We ran r²SCAN+rVV10 on Al4Ba5Si4H6(0001) surface (space group R-3m) and found that its ionization potential is 3.03 eV.